Computed values

| Crystal | Symmetry | Theory | Lowest ω_opt(Γ) (< 0 if imaginary) [cm-1] |
|---|---|---|---|
| Al3 As2 P1 | No. 44 | CHGNet 0.3.0 (machine-learned potential) | 43.87 |